First-principles data

| Formula | System | Method | Remark | Ea(vacancy hop) − Ea(Ru self-hop), from barrier difference minus vacancy binding [eV] |
|---|---|---|---|---|
| amorphous Ru50Zr50 with one Ru atom replaced by P | average over sites | RPBE on r2SCAN geometries | the same calculation in r2SCAN missed its lab check; a learned potential made the glass; sites were chosen for an easy hop of the host's atom | -0.42 |
| amorphous Ru50Ti50 with one Ru atom replaced by Zn | average over sites | PBEsol on r2SCAN geometries | the same calculation in r2SCAN missed its lab check; a learned potential made the glass; sites were chosen for an easy hop of the host's atom | -0.17 |
| amorphous Ru50Ta50 with one Ru atom replaced by Ta | average over sites | PBEsol on r2SCAN geometries | the same calculation in r2SCAN missed its lab check; a learned potential made the glass; only 1 site gave a value; sites were chosen for an easy hop of the host's atom | -0.40 |
| amorphous Ru50Zr50 with one Ru atom replaced by Pt | average over sites | RPBE on r2SCAN geometries | the same calculation in r2SCAN missed its lab check; a learned potential made the glass; sites were chosen for an easy hop of the host's atom | -0.10 |
| amorphous Ru80P20 with one Ru atom replaced by Y | average over sites | PBEsol on r2SCAN geometries | the same calculation in r2SCAN missed its lab check; a learned potential made the glass; only 1 site gave a value; sites were chosen for an easy hop of the host's atom | -0.44 |